Calculated properties

When cubic thorium antimonide (Th3Sb4) [I-43d, #220] (temperature: 600, bands: hse06, carriers: holes, doping: 19) is calculated with perturbation theory (r2SCAN), the optical dielectric constant (AMSET input) is 26.1.
When rhombohedral GaInO6SnZn [R3, #146] (temperature: 300, bands: hse06, carriers: electrons, doping: 19) is calculated with perturbation theory (r2SCAN), the optical dielectric constant (AMSET input) is 4.3.
We ran perturbation theory (r2SCAN) on rhombohedral AsAu3S3 [R3c, #161] (temperature: 600, bands: hse06, carriers: electrons, doping: 19) and found that its optical dielectric constant (AMSET input) is 9.3.
When triclinic potassium molybdenum oxide (KMo2O4) [P-1, #2] (temperature: 900, bands: hse06, carriers: electrons, doping: 19) is calculated with perturbation theory (r2SCAN), the optical dielectric constant (AMSET input) is 6.8.
When rhombohedral ordered Mg0.375Cd0.625Se2 [R-3, #148] (temperature: 600, bands: hse06, carriers: holes, doping: 19) is calculated with perturbation theory (r2SCAN), the optical dielectric constant (AMSET input) is 7.9.
We ran perturbation theory (r2SCAN) on monoclinic magnesium telluride (MgTe8) [C2, #5] (temperature: 600, bands: hse06, carriers: holes, doping: 19) and found that its optical dielectric constant (AMSET input) is 22.8.
We ran perturbation theory (r2SCAN) on monoclinic intermetallic K2InGaSn4 [Cc, #9] (temperature: 900, bands: hse06, carriers: electrons, doping: 19) and found that its optical dielectric constant (AMSET input) is 19.7.
When Rh3IrS6 [P-1] (temperature: 900, bands: hse06, carriers: holes, doping: 19) is calculated with perturbation theory (r2SCAN), the optical dielectric constant (AMSET input) is 19.6.
When monoclinic arsenic selenide (As2Se3) [C2/m, #12] is calculated with perturbation theory (r2SCAN), the optical dielectric constant (AMSET input) is 17.5.
When orthorhombic Cd2HgMg4Sb16Zn [I222, #23] (temperature: 600, bands: hse06, carriers: holes, doping: 19) is calculated with perturbation theory (r2SCAN), the optical dielectric constant (AMSET input) is 16.4.
We ran perturbation theory (r2SCAN) on HgCd2Te3 [Cmc21] (temperature: 600, bands: hse06, carriers: holes, doping: 19) and found that its optical dielectric constant (AMSET input) is 8.7.
When KBaBi [Pnma] (temperature: 600, bands: hse06, carriers: electrons, doping: 19) is calculated with perturbation theory (r2SCAN), the optical dielectric constant (AMSET input) is 8.4.
When orthorhombic lithium thallium lead oxide (LiTlPbO4) [Imma, #74] is calculated with perturbation theory (r2SCAN), the optical dielectric constant (AMSET input) is 4.4.
We ran perturbation theory (r2SCAN) on monoclinic Cu2S2Se2SiZn [C2, #5] and found that its optical dielectric constant (AMSET input) is 7.5.
We ran perturbation theory (r2SCAN) on orthorhombic AsCdP [Pna21, #33] (temperature: 300, bands: hse06, carriers: holes, doping: 19) and found that its optical dielectric constant (AMSET input) is 9.7.
We ran perturbation theory (r2SCAN) on triclinic copper gold oxide (CuAu3O6) [P1, #1] (temperature: 900, bands: hse06, carriers: electrons, doping: 19) and found that its optical dielectric constant (AMSET input) is 9.7.
We ran perturbation theory (r2SCAN) on GaAlSb2 [I-42d] (temperature: 300, bands: hse06, carriers: electrons, doping: 19) and found that its optical dielectric constant (AMSET input) is 12.2.
When rhombohedral scandium indium sulfide (Sc3InS6) [R3, #146] is calculated with perturbation theory (r2SCAN), the optical dielectric constant (AMSET input) is 7.6.
We ran perturbation theory (r2SCAN) on rhombohedral ordered W0.5Mo0.5O3 [R3, #146] (temperature: 900, bands: hse06, carriers: electrons, doping: 19) and found that its optical dielectric constant (AMSET input) is 5.3.
We ran perturbation theory (r2SCAN) on orthorhombic GeSSeSn [Pmc21, #26] (temperature: 900, bands: hse06, carriers: holes, doping: 19) and found that its optical dielectric constant (AMSET input) is 13.2.
We ran perturbation theory (r2SCAN) on monoclinic cesium copper niobium telluride (CsCu2NbTe4) [C2, #5] (temperature: 300, bands: hse06, carriers: electrons, doping: 19) and found that its optical dielectric constant (AMSET input) is 7.2.
When tetragonal silver zinc titanium selenide (Ag2ZnTiSe4) [I-42m, #121] (temperature: 600, bands: hse06, carriers: holes, doping: 19) is calculated with perturbation theory (r2SCAN), the optical dielectric constant (AMSET input) is 8.3.
We ran perturbation theory (r2SCAN) on hexagonal lanthanum phosphide (LaP) [P63/mmc, #194] (temperature: 900, bands: hse06, carriers: electrons, doping: 19) and found that its optical dielectric constant (AMSET input) is 15.6.
We ran perturbation theory (r2SCAN) on Be3P2 [I-42d] (temperature: 300, bands: hse06, carriers: electrons, doping: 19) and found that its optical dielectric constant (AMSET input) is 9.3.